Calculated properties

## KCrVO5 (Pmn2_1)
r2SCAN results
max. atomic spin moment ms: 1.900 Bohr magnetons

## GeSi2N4 (Pm), (001) plane strained biaxially by +2.4%
GFN1-xTB (tight binding) results
average volume per atom: 12.1 Å³ per atom

## Tb5Fe19B6 (P6/mmm)
PBE results
average volume per atom: 12.6 Å³ per atom

## AuCl, two-dimensional structure, both in-plane lattice constants changed by -1%
PBE results
remark: doubtful
average nearest-neighbor distance: 2.369 Å
thickness d from the bottommost to the topmost atom: 3.636 Å
minimum distance from Cl to its nearest neighbors: 2.369 Å
maximum first-shell bond length around chlorine: 2.369 Å

## IrPdGeSi (Pm)
revPBE results
calculated bandgap: 0.00 eV

## Cs4CdNi3F12 (R-3m)
r2SCAN results
max. atomic spin moment ms: 1.748 Bohr magnetons

## Sn3Ge6Si (R3m)
PBEsol results
heat of formation: 0.06 eV per atom

## KInP2S7 (C2)
HSE06 results
calculated bandgap: 3.01 eV

## Si4GeSn3 (P2)
PET-OMat-S (machine-learned potential) results
average volume per atom: 26.2 Å³ per atom

## Mg4Se3Te (Cm), (001) plane strained biaxially by -3%
PBEsol results
maximum first-shell bond length around magnesium: 2.733 Å
strain along the (001) plane normal: 3.274 %

## GaAlP2 (R3m)
PBE results
average volume per atom: 20.9 Å³ per atom

## CdSn3Cu2O6 (P4mm), (001) plane strained biaxially by -1.5%
PBE+D3 results
N(E) within ~0.4 eV of EF: 0.228 states/eV per atom

## TiWGe (P-62m)
r2SCAN results
N(E) within ~0.2 eV of EF: 0.765 states/eV per atom

## Na6PBi (P-6m2)
PBE results
remark: doubtful
stiffness matrix element C44: 7.37 GPa
Poisson's ratio (Hill): 0.305
longitudinal acoustic velocity (polycrystalline average): 3.393 km s⁻¹
transverse acoustic velocity vT in polycrystalline form: 1.796 km s⁻¹
elastic-constant Debye temperature TD: 197.8 K

## B5P3As2 (Imm2)
LAK results
remark: doubtful: it includes the strain energy of another functional's geometry
heat of formation: -0.31 eV per atom

## Ga4AlBP6 (Cm)
MACE-MPA-0 (machine-learned potential) results
lowest optical-branch frequency at the BZ center (negative for an imaginary mode): 77.94 cm⁻¹

## Mg2CdZn3O6 (Cm), -2.25% uniaxial strain along [001]
vdW-DF-cx results
CBM effective mass: 0.21 m_0

## ZnTe, uniaxially strained by +3% along [110], zero transverse strain
PBE results
lowest optical-branch frequency at the BZ center (negative for an imaginary mode): 155.8 cm⁻¹

## HfZr3O8 (P2)
HSE06 results
calculated bandgap: 6.08 eV

## GdNiGa2 (Cmmm)
PET-OMat-S (machine-learned potential) results
heat of formation: -0.63 eV per atom

## Ta2O5 (Pmmn), +2.25% uniaxial strain along [010]
PBE results
remark: doubtful
CBM effective mass: 0.44 m_0

## CrNiO2 (P3m1)
PBE results
remark: doubtful
magnetization M: 1.13 Bohr magnetons per atom

## Al3NAsSb (P3m1)
PBEsol results
remark: doubtful: the result may have an error that comes from the set-up or the analysis
average distance from the Al site to the atoms in its nearest-neighbour shell: 2.371 Å

## ScGaO3 (P63/mmc), -1.2% biaxial strain in the (11-20) plane
PET-OMat-S (machine-learned potential) results
average volume per atom: 11.2 Å³ per atom

## Mg3Hf2O7 (Cmc2_1), (001) plane strained biaxially by +4.5%
r2SCAN results
calculated smallest direct gap: 4.410 eV

## AgAl (R-3m)
RPBE results
calculated bandgap: 0.00 eV

## L12 Ni3Mn, +1% (111) biaxial strain, out-of-plane dimension fixed
PBE results
magnetization M: 1.17 Bohr magnetons per atom
lab value: unstrained Ni0.75Mn0.25 (Pm-3m): saturation moment per atom = 1.02 μB (atomically ordered)

## 4H-GaSe
PBE+D3(BJ) results
cell length a: 3.771 Å
c: 31.83 Å
volumetric mass density: 5.039 g/cm^3
average nearest-neighbor distance: 2.459 Å
lab value: a = 3.755, c = 31.99 Å (δ, single crystal, X-ray diffraction); GaSe (hexagonal, layered): density = 5.03 g/cm³

## PbBi5 (P-62m), at a pressure of 1.5 GPa
r2SCAN results
average volume per atom: 30.3 Å³ per atom

## TlSbO3 (R-3), lattice parameters set to BiSbO3 values
r2SCAN results
calculated smallest direct gap: 0.861 eV

## CdMgC2S6 (R-3), +1% biaxial strain in the (0001) plane
PBEsol results
CBM effective mass: 0.50 m_0

## AgGaS2 (Amm2)
PBEsol results
E − E(I-42d ordering): 129.8 meV atom⁻¹